monoclinic AlAg3S4 in Pc, no. 7
functional: PET-OMat-S (machine-learned potential)
E_f: -0.3 eV/atom

Cd2LaAuTe4 in P2/m
functional: PBEsol
E_f: -0.5 eV/atom

BeZnSi2P4 in Ama2
functional: r²SCAN
E_f: -0.3 eV/atom

tetragonal MnNi3La2Si4 in P-4m2, no. 115
functional: MS-B86bl
remark: doubtful: it includes the strain energy of another functional's geometry
E_f: -0.7 eV/atom

hexagonal PtCaO3 in P63mc, no. 186
functional: HSE06
E_f: -1.4 eV/atom

orthorhombic NiPtFeMn in Pmmm, no. 47
functional: MS2
remark: doubtful: it includes the strain energy of another functional's geometry
E_f: -0.3 eV/atom

tetragonal Pd6MnCr in P4/mmm, no. 123
functional: GAM
remark: doubtful: it includes the strain energy of another functional's geometry
E_f: -0.1 eV/atom

trigonal AlFe2 in P-3m1, no. 164
functional: PBEsol
E_f: -0.2 eV/atom

monoclinic Zr2HfS3Se3 in Cm, no. 8
functional: PET-OMat-S+D3(BJ) (machine-learned potential)
E_f: -1.5 eV/atom

cubic lithium disulfide (LiS) in F-43m, no. 216
functional: RPA@r2SCAN
E_f: -0.5 eV/atom

rhombohedral Ti2SiN in R-3m, no. 166
functional: r2SCAN-L
E_f: -1.1 eV/atom

tetragonal Zr2Ge in P4/nmm, no. 129
functional: PET-MAD-S 1.6 (machine-learned potential)
E_f: -0.7 eV/atom

V4RhPt in F-43m
functional: PET-OMat-S (machine-learned potential)
E_f: -0.3 eV/atom

tetragonal Al4Pt3IrSr2 in P-4m2, no. 115
functional: r2SCAN+SOC
E_f: -1.0 eV/atom

trigonal PbSrO2 in P-3m1, no. 164
functional: HSE06
E_f: -1.7 eV/atom

monoclinic Sn5Ag2 in C2/m, no. 12
functional: WC
remark: doubtful: it includes the strain energy of another functional's geometry
E_f: 0.0 eV/atom

CsCl-type lanthanum antimonide
functional: SCAN+rVV10
E_f: -1.1 eV/atom
experiment: LaSb (NaCl type, Fm-3m): formation enthalpy -70.8 kcal/mol

monoclinic magnesium pyrovanadate (Mg2V2O7) in C2/m, no. 12
functional: HSE06
E_f: -2.7 eV/atom
experiment: Mg2V2O7 (phase not stated): formation enthalpy -2836 kJ/mol (298 K)

Ag6SbPSe6 in R3
functional: PBEsol
E_f: -0.1 eV/atom

cubic RhTa in Pm-3m, no. 221
functional: PBEsol
E_f: -0.2 eV/atom

trigonal Al2Ca2Te5 in P-3m1, no. 164
functional: rev-vdW-DF2
E_f: -0.9 eV/atom

orthorhombic Au3Ag5 in Amm2, no. 38
functional: BEEF-vdW
remark: doubtful: it includes the strain energy of another functional's geometry
E_f: 0.0 eV/atom

tetragonal CuPdTi4 in P4/mmm, no. 123
functional: RPA@r2SCAN
E_f: -0.3 eV/atom

Zn6Si2NF in Fm-3m
functional: r²SCAN
E_f: 0.2 eV/atom